- NaNpI4 (C2/m): r2SCAN+rVV10 intralayer electron effective mass 8.5 m0, electron DOS mass mde 9.3 m0, NC (300 K) 7.1e+20 per cm³, splitting between the lowest CB and the next like-spin CB 0.01 eV, exchange splitting between the conduction band minima of the two spin channels 0.71 eV, hole effective mass 2.3 m0
- Y₆P₅S (No. 12): DFT (r2SCAN) zz component of the S electric-field-gradient tensor in its principal axis system 0.07 ×10²¹ V/m², S quadrupolar asymmetry parameter ηQ 0.35, size of the S NMR quadrupolar coupling CQ 0.113 MHz, max. NQR freq. (S) 0.058 MHz